DFT results

[HSE06] gamma-CaO₄S in P6₂22, neutral interstitial S, cell size N_atoms = 36: calculated maximum gap around the Fermi energy = 2.605 eV, calculated energy gap between occupied and unoccupied states = 1.897 eV
[r2SCAN] AlAs₃Ga₂ in Cmc2₁, (0 1 0) face, 10.4 Å thick: calculated minimum direct band gap = 1.548 eV